TPSS run on Rh2O3(II)-type indium oxide, applied [001]–[010] shear of +2.4% (remark: doubtful) finished: hole effective mass (harmonic mean over directions) = 2.348 m_e
r2SCAN run on double perovskite Ca₂LaNbO₆ finished: hole effective mass (harmonic mean over directions) = 3.165 m_e
PBEsol run on H₃GaNF₃ in Aem2, no. 39, +2.25% (010) biaxial strain (remark: doubtful) finished: hole effective mass (harmonic mean over directions) = 3.771 m_e
LDA+SOC run on Rb₂PdH₆ in Fm3̄m, no. 225, +1% (001) biaxial strain (remark: doubtful) finished: hole effective mass (harmonic mean over directions) = 1.948 m_e